Crystal; System; Theory; Remark; Segregation energy at the most stable site, relative to a substitutional site in bulk Al (negative = favorable segregation) [eV]
Ti at the Σ13 (510)[001] symmetric tilt grain boundary in fcc Al; one solute atom per 1.22 nm²; PBEsol; "the same calculation in r2SCAN missed its lab check; may depend on the cell's size"; -0.13